Relaxed structures from a DFT study of AlHI adsorbed on Al/Cu-terminated η2-CuAl(001) (axes b < c < a)

They can include metastable forms and reference structures, such as a clean host or a free molecule. Learned potentials proposed many of the starting structures, and made any amorphous part.

A slab (Al61Cu55HI), relaxed in rev-vdW-DF2 with the first 80 atoms held:
118
Lattice="11.861 0 0 -5.7262 10.3872 0 0 0 27.5" pbc="T T F"
Al 3.222 1.439 6
Cu 5.719 1.651 6.026
Al -0.295 3.516 6
Cu 2.202 3.728 6.026
Al 8.048 5.594 6
Cu -1.315 5.806 6.026
Al 4.531 7.671 6
Cu 7.028 7.883 6.026
Al 1.013 9.749 6
Cu 3.511 9.961 6.026
Al 8.217 1.863 6.053
Al 4.699 3.94 6.053
Al 1.182 6.018 6.053
Al -2.335 8.095 6.053
Al 6.008 10.173 6.053
Cu 1.074 1.818 7.314
Cu 9.417 3.895 7.314
Cu 5.9 5.973 7.314
Cu 2.382 8.05 7.314
Cu -1.135 10.128 7.314
Cu 10.333 1.429 7.399
Cu 6.815 3.507 7.399
Cu 3.298 5.584 7.399
Cu -0.219 7.662 7.399
Cu -3.737 9.739 7.399
Al 5.745 1.694 8.638
Al 2.228 3.772 8.638
Al -1.29 5.849 8.638
Al 7.054 7.926 8.638
Al 3.536 10.004 8.638
Al 2.954 0.985 8.86
Al -0.563 3.063 8.86
Al 7.78 5.14 8.86
Al 4.263 7.217 8.86
Al 0.745 9.295 8.86
Al 0.163 0.276 9.083
Al 8.507 2.353 9.083
Al 4.989 4.431 9.083
Al 1.472 6.508 9.083
Al -2.046 8.586 9.083
Cu 7.436 0.541 10.321
Cu 3.919 2.618 10.321
Cu 0.401 4.696 10.321
Cu -3.116 6.773 10.321
Cu 5.227 8.851 10.321
Cu 4.834 0.152 10.406
Cu 1.317 2.229 10.406
Cu -2.201 4.307 10.406
Cu 6.143 6.384 10.406
Cu 2.625 8.462 10.406
Al 9.552 0.107 11.668
Cu 0.189 0.319 11.694
Al 2.686 0.531 11.72
Al 6.035 2.185 11.668
Cu 8.532 2.397 11.694
Al -0.832 2.608 11.72
Al 2.517 4.262 11.668
Cu 5.015 4.474 11.694
Al 7.512 4.686 11.72
Al -1 6.34 11.668
Cu 1.497 6.551 11.694
Al 3.995 6.763 11.72
Al -4.518 8.417 11.668
Cu -2.02 8.629 11.694
Al 0.477 8.841 11.72
Cu 7.404 0.486 12.982
Cu 3.886 2.564 12.982
Cu 0.369 4.641 12.982
Cu -3.148 6.718 12.982
Cu 5.195 8.796 12.982
Cu 4.802 0.097 13.067
Cu 1.284 2.175 13.067
Cu -2.233 4.252 13.067
Cu 6.111 6.33 13.067
Cu 2.593 8.407 13.067
Al 0.214 0.362 14.305
Al 8.557 2.44 14.305
Al 5.04 4.517 14.305
Al 1.523 6.595 14.305
Al -1.995 8.672 14.305
Al 5.779 1.752 14.544
Al -1.248 5.924 14.517
Al 7.089 7.99 14.54
Al 3.574 10.073 14.524
Al 2.245 3.79 14.605
Al -0.58 3.12 14.73
Al 7.811 5.185 14.738
Al 4.287 7.261 14.74
Al 0.79 9.321 14.733
Al 2.997 1.028 14.753
Cu 10.236 1.294 16.06
Cu 6.724 3.386 16.061
Cu 3.235 5.431 16.067
Cu -0.305 7.523 16.068
Cu -3.819 9.612 16.078
Cu 7.681 0.976 16.168
Cu 4.2 3.045 16.159
Cu 0.643 5.131 16.154
Cu -2.86 7.225 16.172
Cu 5.492 9.301 16.181
Al 0.597 1.042 17.107
Al 1.896 7.192 17.13
Al -1.613 9.332 17.131
Al 8.882 3.051 17.155
Cu -0.535 3.221 17.236
Cu 7.873 5.302 17.23
Cu 4.349 7.38 17.225
Cu 0.845 9.423 17.232
Cu 3.058 1.171 17.261
Al 5.39 5.104 17.336
Al -1.528 5.466 17.296
Al 6.806 7.515 17.293
Al 3.302 9.617 17.294
Al 5.591 1.299 17.437
Al 1.871 3.499 17.543
Al 3.997 3.144 18.83
H 4.939 4.569 18.938
I 5.735 1.779 20.327

A slab (Al61Cu55HI), relaxed in rev-vdW-DF2 with the first 80 atoms held:
118
Lattice="11.861 0 0 -5.7262 10.3872 0 0 0 27.5" pbc="T T F"
Al 3.222 1.439 6
Cu 5.719 1.651 6.026
Al -0.295 3.516 6
Cu 2.202 3.728 6.026
Al 8.048 5.594 6
Cu -1.315 5.806 6.026
Al 4.531 7.671 6
Cu 7.028 7.883 6.026
Al 1.013 9.749 6
Cu 3.511 9.961 6.026
Al 8.217 1.863 6.053
Al 4.699 3.94 6.053
Al 1.182 6.018 6.053
Al -2.335 8.095 6.053
Al 6.008 10.173 6.053
Cu 1.074 1.818 7.314
Cu 9.417 3.895 7.314
Cu 5.9 5.973 7.314
Cu 2.382 8.05 7.314
Cu -1.135 10.128 7.314
Cu 10.333 1.429 7.399
Cu 6.815 3.507 7.399
Cu 3.298 5.584 7.399
Cu -0.219 7.662 7.399
Cu -3.737 9.739 7.399
Al 5.745 1.694 8.638
Al 2.228 3.772 8.638
Al -1.29 5.849 8.638
Al 7.054 7.926 8.638
Al 3.536 10.004 8.638
Al 2.954 0.985 8.86
Al -0.563 3.063 8.86
Al 7.78 5.14 8.86
Al 4.263 7.217 8.86
Al 0.745 9.295 8.86
Al 0.163 0.276 9.083
Al 8.507 2.353 9.083
Al 4.989 4.431 9.083
Al 1.472 6.508 9.083
Al -2.046 8.586 9.083
Cu 7.436 0.541 10.321
Cu 3.919 2.618 10.321
Cu 0.401 4.696 10.321
Cu -3.116 6.773 10.321
Cu 5.227 8.851 10.321
Cu 4.834 0.152 10.406
Cu 1.317 2.229 10.406
Cu -2.201 4.307 10.406
Cu 6.143 6.384 10.406
Cu 2.625 8.462 10.406
Al 9.552 0.107 11.668
Cu 0.189 0.319 11.694
Al 2.686 0.531 11.72
Al 6.035 2.185 11.668
Cu 8.532 2.397 11.694
Al -0.832 2.608 11.72
Al 2.517 4.262 11.668
Cu 5.015 4.474 11.694
Al 7.512 4.686 11.72
Al -1 6.34 11.668
Cu 1.497 6.551 11.694
Al 3.995 6.763 11.72
Al -4.518 8.417 11.668
Cu -2.02 8.629 11.694
Al 0.477 8.841 11.72
Cu 7.404 0.486 12.982
Cu 3.886 2.564 12.982
Cu 0.369 4.641 12.982
Cu -3.148 6.718 12.982
Cu 5.195 8.796 12.982
Cu 4.802 0.097 13.067
Cu 1.284 2.175 13.067
Cu -2.233 4.252 13.067
Cu 6.111 6.33 13.067
Cu 2.593 8.407 13.067
Al 0.214 0.362 14.305
Al 8.557 2.44 14.305
Al 5.04 4.517 14.305
Al 1.523 6.595 14.305
Al -1.995 8.672 14.305
Al 2.266 3.837 14.528
Al -1.251 5.902 14.53
Al 7.088 7.994 14.518
Al 3.577 10.069 14.528
Al 5.755 1.722 14.611
Al 2.939 1.032 14.727
Al -0.531 3.107 14.744
Al 7.805 5.189 14.743
Al 4.29 7.266 14.742
Al 0.79 9.309 14.732
Cu 7.672 0.969 16.127
Cu 10.237 1.302 16.072
Cu 4.173 3.036 16.139
Cu 6.743 3.382 16.106
Cu 3.233 5.439 16.068
Cu -0.311 7.505 16.065
Cu -3.827 9.584 16.061
Cu 0.669 5.128 16.164
Cu -2.869 7.185 16.166
Cu 5.477 9.295 16.161
Al 0.576 0.985 17.116
Al 1.894 7.209 17.117
Al -1.638 9.276 17.136
Cu 3.018 1.122 17.218
Cu -0.427 3.217 17.247
Cu 4.336 7.404 17.238
Cu 0.835 9.416 17.22
Al 2.038 3.393 17.33
Al 5.341 5.16 17.306
Cu 7.856 5.267 17.257
Al -1.534 5.423 17.292
Al 6.802 7.51 17.269
Al 3.294 9.648 17.314
Al 8.998 3.004 17.35
Al 5.467 1.234 17.494
Al 6.707 3.03 18.697
H 8.359 2.66 19.017
I 5.357 4.714 20.218

A slab (Al61Cu55HI), relaxed in rev-vdW-DF2 with the first 80 atoms held:
118
Lattice="11.861 0 0 -5.7262 10.3872 0 0 0 27.5" pbc="T T F"
Al 3.222 1.439 6
Cu 5.719 1.651 6.026
Al -0.295 3.516 6
Cu 2.202 3.728 6.026
Al 8.048 5.594 6
Cu -1.315 5.806 6.026
Al 4.531 7.671 6
Cu 7.028 7.883 6.026
Al 1.013 9.749 6
Cu 3.511 9.961 6.026
Al 8.217 1.863 6.053
Al 4.699 3.94 6.053
Al 1.182 6.018 6.053
Al -2.335 8.095 6.053
Al 6.008 10.173 6.053
Cu 1.074 1.818 7.314
Cu 9.417 3.895 7.314
Cu 5.9 5.973 7.314
Cu 2.382 8.05 7.314
Cu -1.135 10.128 7.314
Cu 10.333 1.429 7.399
Cu 6.815 3.507 7.399
Cu 3.298 5.584 7.399
Cu -0.219 7.662 7.399
Cu -3.737 9.739 7.399
Al 5.745 1.694 8.638
Al 2.228 3.772 8.638
Al -1.29 5.849 8.638
Al 7.054 7.926 8.638
Al 3.536 10.004 8.638
Al 2.954 0.985 8.86
Al -0.563 3.063 8.86
Al 7.78 5.14 8.86
Al 4.263 7.217 8.86
Al 0.745 9.295 8.86
Al 0.163 0.276 9.083
Al 8.507 2.353 9.083
Al 4.989 4.431 9.083
Al 1.472 6.508 9.083
Al -2.046 8.586 9.083
Cu 7.436 0.541 10.321
Cu 3.919 2.618 10.321
Cu 0.401 4.696 10.321
Cu -3.116 6.773 10.321
Cu 5.227 8.851 10.321
Cu 4.834 0.152 10.406
Cu 1.317 2.229 10.406
Cu -2.201 4.307 10.406
Cu 6.143 6.384 10.406
Cu 2.625 8.462 10.406
Al 9.552 0.107 11.668
Cu 0.189 0.319 11.694
Al 2.686 0.531 11.72
Al 6.035 2.185 11.668
Cu 8.532 2.397 11.694
Al -0.832 2.608 11.72
Al 2.517 4.262 11.668
Cu 5.015 4.474 11.694
Al 7.512 4.686 11.72
Al -1 6.34 11.668
Cu 1.497 6.551 11.694
Al 3.995 6.763 11.72
Al -4.518 8.417 11.668
Cu -2.02 8.629 11.694
Al 0.477 8.841 11.72
Cu 7.404 0.486 12.982
Cu 3.886 2.564 12.982
Cu 0.369 4.641 12.982
Cu -3.148 6.718 12.982
Cu 5.195 8.796 12.982
Cu 4.802 0.097 13.067
Cu 1.284 2.175 13.067
Cu -2.233 4.252 13.067
Cu 6.111 6.33 13.067
Cu 2.593 8.407 13.067
Al 0.214 0.362 14.305
Al 8.557 2.44 14.305
Al 5.04 4.517 14.305
Al 1.523 6.595 14.305
Al -1.995 8.672 14.305
Al 2.268 3.838 14.525
Al -1.254 5.909 14.541
Al 7.092 7.994 14.525
Al 5.744 1.736 14.578
Al 3.573 10.023 14.577
Al 2.942 1.038 14.734
Al -0.534 3.109 14.742
Al 7.807 5.188 14.742
Al 4.315 7.232 14.733
Al 0.773 9.342 14.773
Cu 7.676 0.947 16.022
Cu 10.226 1.311 16.055
Cu 6.764 3.357 16.055
Cu 3.213 5.44 16.064
Cu -0.301 7.523 16.09
Cu -3.822 9.595 16.064
Cu 4.173 3.06 16.178
Cu 0.651 5.136 16.177
Cu -2.851 7.204 16.177
Cu 5.492 9.287 16.177
Al 0.561 0.981 17.127
Al 5.415 5.119 17.127
Al 1.916 7.247 17.125
Al -1.613 9.331 17.125
Cu 3.028 1.141 17.231
Cu -0.491 3.206 17.241
Cu 7.871 5.272 17.241
Cu 4.364 7.357 17.23
Al 1.987 3.38 17.299
Al -1.549 5.409 17.297
Al 6.827 7.527 17.3
Cu 0.854 9.478 17.281
Al 8.856 2.945 17.41
Al 5.499 1.399 17.459
Al 3.398 9.646 17.46
Al 7.563 0.758 18.993
H 8.449 2.251 18.95
I 7.313 0.324 21.473

A slab (Al61Cu55HI), relaxed in rev-vdW-DF2 with the first 80 atoms held:
118
Lattice="11.861 0 0 -5.7262 10.3872 0 0 0 27.5" pbc="T T F"
Al 3.222 1.439 6
Cu 5.719 1.651 6.026
Al -0.295 3.516 6
Cu 2.202 3.728 6.026
Al 8.048 5.594 6
Cu -1.315 5.806 6.026
Al 4.531 7.671 6
Cu 7.028 7.883 6.026
Al 1.013 9.749 6
Cu 3.511 9.961 6.026
Al 8.217 1.863 6.053
Al 4.699 3.94 6.053
Al 1.182 6.018 6.053
Al -2.335 8.095 6.053
Al 6.008 10.173 6.053
Cu 1.074 1.818 7.314
Cu 9.417 3.895 7.314
Cu 5.9 5.973 7.314
Cu 2.382 8.05 7.314
Cu -1.135 10.128 7.314
Cu 10.333 1.429 7.399
Cu 6.815 3.507 7.399
Cu 3.298 5.584 7.399
Cu -0.219 7.662 7.399
Cu -3.737 9.739 7.399
Al 5.745 1.694 8.638
Al 2.228 3.772 8.638
Al -1.29 5.849 8.638
Al 7.054 7.926 8.638
Al 3.536 10.004 8.638
Al 2.954 0.985 8.86
Al -0.563 3.063 8.86
Al 7.78 5.14 8.86
Al 4.263 7.217 8.86
Al 0.745 9.295 8.86
Al 0.163 0.276 9.083
Al 8.507 2.353 9.083
Al 4.989 4.431 9.083
Al 1.472 6.508 9.083
Al -2.046 8.586 9.083
Cu 7.436 0.541 10.321
Cu 3.919 2.618 10.321
Cu 0.401 4.696 10.321
Cu -3.116 6.773 10.321
Cu 5.227 8.851 10.321
Cu 4.834 0.152 10.406
Cu 1.317 2.229 10.406
Cu -2.201 4.307 10.406
Cu 6.143 6.384 10.406
Cu 2.625 8.462 10.406
Al 9.552 0.107 11.668
Cu 0.189 0.319 11.694
Al 2.686 0.531 11.72
Al 6.035 2.185 11.668
Cu 8.532 2.397 11.694
Al -0.832 2.608 11.72
Al 2.517 4.262 11.668
Cu 5.015 4.474 11.694
Al 7.512 4.686 11.72
Al -1 6.34 11.668
Cu 1.497 6.551 11.694
Al 3.995 6.763 11.72
Al -4.518 8.417 11.668
Cu -2.02 8.629 11.694
Al 0.477 8.841 11.72
Cu 7.404 0.486 12.982
Cu 3.886 2.564 12.982
Cu 0.369 4.641 12.982
Cu -3.148 6.718 12.982
Cu 5.195 8.796 12.982
Cu 4.802 0.097 13.067
Cu 1.284 2.175 13.067
Cu -2.233 4.252 13.067
Cu 6.111 6.33 13.067
Cu 2.593 8.407 13.067
Al 0.214 0.362 14.305
Al 8.557 2.44 14.305
Al 5.04 4.517 14.305
Al 1.523 6.595 14.305
Al -1.995 8.672 14.305
Al 5.788 1.757 14.518
Al 2.256 3.831 14.529
Al -1.251 5.914 14.528
Al 3.574 10.071 14.528
Al 7.073 7.947 14.611
Al 2.985 1.031 14.743
Al -0.54 3.113 14.745
Al 7.829 5.149 14.727
Al 4.253 7.264 14.732
Al 0.775 9.341 14.742
Cu 10.268 1.284 16.072
Cu 6.724 3.353 16.061
Cu 3.205 5.428 16.065
Cu -2.873 7.199 16.14
Cu -0.314 7.533 16.068
Cu 5.488 9.264 16.126
Cu -3.812 9.617 16.105
Cu 7.705 0.974 16.161
Cu 4.16 3.034 16.166
Cu 0.65 5.139 16.164
Al 8.927 3.057 17.116
Al 5.396 5.119 17.137
Al 1.882 7.215 17.118
Cu -0.495 3.257 17.248
Cu 7.869 5.262 17.218
Cu 4.325 7.354 17.219
Cu 0.874 9.449 17.24
Al 0.495 1.022 17.349
Cu 3.029 1.113 17.258
Al 5.501 1.273 17.27
Al 1.973 3.353 17.292
Al -1.53 5.5 17.33
Al -1.575 9.25 17.298
Al 3.342 9.619 17.314
Al 6.783 7.46 17.495
Al -4.097 9.417 18.694
H 0.502 0.293 19.014
I -1.986 9.044 20.229
